{"formula": "reaction of H3PO4 with SiF2(OH)(CH2SiH3) in aqueous solution to form SiH3(CH3) and SiF2(OH)(OP(O)(OH)2)", "case": "1 mol dm⁻³ in pure water, undissociated forms, no explicit solvent", "xc": "ωB97M-V/C-PCM//B3LYP-D4", "remark": "checked against only a few measurements", "Gibbs free energy of reaction at 25 °C [kJ mol⁻¹]": -72.9}
{"formula": "reaction HF + GeF3(NH2) → NH3 + GeF4 in aqueous solution", "case": "1 mol dm⁻³ in pure water, undissociated forms, no explicit solvent", "xc": "r2SCAN-D4/SMD//B3LYP-D4", "remark": "checked against only a few measurements; the continuum hydrates HF too weakly", "Gibbs free energy of reaction at 25 °C [kJ mol⁻¹]": -4.2}
{"formula": "reaction in water with HCl and Al(NH2)2(NH3)(NHAl(NH2)2(NH3)) as reactants and AlCl(NH2)2(NH3) and Al(NH2)3(NH3) as products", "case": "1 mol dm⁻³ in pure water, undissociated forms, no explicit solvent", "xc": "PBE0-D3(BJ)/SMD//B3LYP-D4", "remark": "checked against only a few measurements", "Gibbs free energy of reaction at 25 °C [kJ mol⁻¹]": -95.5}
{"formula": "the aqueous reaction H2O + Si(OH)3(Ge(GeH3)3) → Si(OH)4 + GeH(GeH3)3", "case": "undissociated molecules at 1 mol/L in pure water, no explicit solvent", "xc": "r2SCAN-D4/SMD//B3LYP-D4", "remark": "checked against only a few measurements", "Gibbs free energy of reaction at 25 °C [kJ mol⁻¹]": -98.6}